First-principles data

(100) Zr$_5$Cu$_2$Al surface in I4/mmm, 10.7 Å film; HSEsol; DOS within ~0.2 eV of E$_F$ 0.758 states/eV per atom
WRh$_8$, (110)-oriented slab, about 11 Å thick ({100} on the underlying cubic axes); r²SCAN; DOS within ~0.2 eV of E$_F$ 1.138 states/eV per atom
Ti$_6$Bi$_2$P, (10$\bar{1}$0)-oriented slab, about 12 Å thick (on the ordered crystal's own axes), with Ta for the outermost Ti; v2-sregTM; DOS within ~0.2 eV of E$_F$ 0.787 states/eV per atom
(100) MoCoNi$_2$Si$_5$ surface in Imm2, 5.7 Å film; r²SCAN; DOS within ~0.2 eV of E$_F$ 0.371 states/eV per atom
MgLaNiAl, (110)-oriented slab, about 8 Å thick (on the ordered crystal's own axes); WC; DOS within ~0.2 eV of E$_F$ 0.700 states/eV per atom
(100) AgCuTeO surface in P4/nmm, 7.5 Å film; r²SCAN (remark: doubtful); DOS within ~0.2 eV of E$_F$ 0.525 states/eV per atom
Pd$_6$InBi$_2$, (10$\bar{1}$0)-oriented slab, about 13 Å thick (on the ordered crystal's own axes), with Zn for the outermost Pd; HSE; DOS within ~0.2 eV of E$_F$ 0.286 states/eV per atom
Ti$_5$In in Amm2; r2SCAN-L; DOS within ~0.2 eV of E$_F$ 1.189 states/eV per atom
Th2Pd2In in P4/mbm; BEEF-vdW; DOS within ~0.2 eV of E$_F$ 0.788 states/eV per atom
(010) YScMn$_2$CSi$_2$ surface in Cm, 9.2 Å film; optB88-vdW; DOS within ~0.2 eV of E$_F$ 0.702 states/eV per atom; DOS spin polarization near E$_F$ 6.99 %; max. atomic spin moment m$_s$ 2.711 μ_B
(100) CrRu$_3$ surface in Imm2, 4.0 Å film; r2SCAN+rVV10 (remark: doubtful: a missing or small moment may come from starting with too little spin, or none); DOS within ~0.2 eV of E$_F$ 1.329 states/eV per atom
(11$\bar{2}$0) WSiC$_2$ surface in R3m, 9.3 Å film; r²SCAN; DOS within ~0.2 eV of E$_F$ 0.364 states/eV per atom
PtPdNi2 in R3m, (11-20) surface, 5.3 Å film; HSE; DOS within ~0.2 eV of E$_F$ 0.273 states/eV per atom; DOS spin polarization near E$_F$ -4.77 %; max. atomic spin moment m$_s$ 1.441 μ_B
LuAu$_3$, (100)-oriented slab, about 7 Å thick, with Cu for the outermost Au; GGA-PBEsol; DOS within ~0.2 eV of E$_F$ 0.436 states/eV per atom
Zr4InSiC2 in P-6m2, (11-20) surface, 6.6 Å film; HSE; DOS within ~0.2 eV of E$_F$ 0.525 states/eV per atom
DyNiIn2 in Cmcm; PBEsol+U; DOS within ~0.2 eV of E$_F$ 0.479 states/eV per atom; DOS spin polarization near E$_F$ -9.96 %; max. atomic spin moment m$_s$ 5.023 μ_B
TiTe$_5$ in Cmcm, two-dimensional crystal, 1 layer; MGGAC; DOS within ~0.2 eV of E$_F$ 0.154 states/eV per atom
ZrTe2 in C2/m, (010) surface, 7.7 Å film; r2SCAN+SOC; DOS within ~0.2 eV of E$_F$ 0.547 states/eV per atom
CaBi in P4/mmm; r2SCAN+D3(BJ); DOS within ~0.2 eV of E$_F$ 0.335 states/eV per atom; average Fermi velocity 11.61 10⁵ m/s
Ir$_4$Al, (100)-oriented slab, about 9 Å thick ({310} on the underlying cubic axes), with Pt for the outermost Ir; HSE; DOS within ~0.2 eV of E$_F$ 0.518 states/eV per atom
In$_5$PAs$_4$ in I4/mmm; GGA-PBEsol; DOS within ~0.2 eV of E$_F$ 0.536 states/eV per atom
Fe2TlSe2 in I4/mmm, (100) surface, 5.4 Å film; GGA-PBEsol; DOS within ~0.2 eV of E$_F$ 0.742 states/eV per atom; DOS spin polarization near E$_F$ -65.64 %; max. atomic spin moment m$_s$ 2.600 μ_B
PdAg4Zn5 in P4/mmm; mBEEF; DOS within ~0.2 eV of E$_F$ 0.289 states/eV per atom
(100) YCu$_2$Zn surface in Pnma, 6.8 Å film; MVS; DOS within ~0.2 eV of E$_F$ 0.507 states/eV per atom